| formula | symmetry | system | functional | result |
|---|---|---|---|---|
| (110)-oriented ε-Al$_8$Fe$_5$ surface | - | top layer Al, then Fe$_3$Al$_2$ | r2SCAN | outward relaxation of surface Al atoms relative to the slab center -0.20 Å |
| (10-14)-oriented rhombohedral WCrF$_6$ surface | R-3 | top layer F, then F and CrWF$_2$ | r²SCAN+U | outward relaxation of surface F atoms relative to the slab center -0.20 Å |
| NiInGaF6 | P312 | (0001) surface, ending in half a plane of In over 3 F | r²SCAN+U | outward relaxation of surface In atoms relative to the slab center -0.42 Å |
| (10-11)-oriented trigonal WMn$_2$Ba$_3$O$_9$ surface | P-3m1 | top layer a half-occupied layer of BaO, then MnO$_2$ | r2SCAN | outward relaxation of surface Ba atoms relative to the slab center -0.01 Å; outward relaxation of surface O atoms relative to the slab center 0.37 Å |